Computed values

Formula, Symmetry, Case, Functional, Result
monoclinic HfO2, P21/c, "Ba on Hf's site next to W on Hf's site, charge 0", r²SCAN, Bader charge of O (one atom 3.1 Å from the defect's centre) -1.25 e; Bader charge of O (one atom 3.3 Å from the defect's centre) -1.28 e; Bader charge of O (one atom 3.4 Å from the defect's centre) -1.35 e; Bader charge of O (mean over 2 atoms 3.7 Å from the defect's centre) -1.29 e; Bader charge of O (one atom 3.8 Å from the defect's centre) -1.33 e; Bader charge of O (one atom 4.2 Å from the defect's centre) -1.34 e
hexagonal La2O3, "P-3m1, No. 164", "vacancy–germanium complex (VLa–GeLa), charge -2, atom: O with 3 La at 2.28 to 2.30 Å, 2.5 Å from the defect", r²SCAN, Bader charge of O (ground state) -1.33 e; change in the Bader charge of O (from the perfect crystal) 0.04 e